1. Fe₃TiO₆ in #2: r²SCAN+U volume 10.9 Å3/atom